Simulation summary

Compound & Case & Functional & Remark & out-of-plane IR intensity per cell [km/mol] \\
\hline
SiO$_{2}$(101) (α-cristobalite, 4.9 single silanols/nm²) & band of the twist of SiH2 bonded to N and O (one mode per cell) at the reacting site after the step O-SiMe3* + SiH2(NEt2)2 → O-SiH2(NEt2)* + SiMe3(NEt2) (earlier: SiMe3(NMe2) binds at O-H and loses NMe2 as HNMe2), 1.6 nm² cell & r²SCAN+rVV10 & not checked against measurements; the product may have lower forms & 1.6 \\